Calculated properties

We ran PET-MAD-S 1.6 (machine-learned potential) on AlAg2AsS4 (P1) (+2.4% (001) biaxial strain, out-of-plane dimension fixed) and found that its elastic strain energy is 5.819 meV per atom and its average in-plane normal stress (+ tensile, − compressive) is 0.911 GPa.
When ZrPt2S4Te2 (P3m1) is calculated with r2SCAN+rVV10 (remark: without LO-TO splitting), the highest-frequency Γ mode without LO–TO splitting is 327 1/cm.